DFT results

PBEsol on r²SCAN geometries run on Ti2AlN (space group P6_3/mmc), Zn diffusion via vacancies, on Al's site, paired with a vacancy of Al (remark: not checked against measurements) finished: solute-vacancy binding energy (positive if they attract) = -0.05 eV
r²SCAN run on amorphous In-Ga-Zn oxide (In:Ga:Zn = 1:2:1), O atom (bonded to 1 In, 2 Ga and 1 Zn at 1.89 to 2.16 Å), defect-free, quenched sample 7 (remark: such values missed their lab check; a learned potential made the glass) finished: quadrupole coupling C_Q of ¹⁷O = 2.32 MHz, field-gradient asymmetry η = 0.75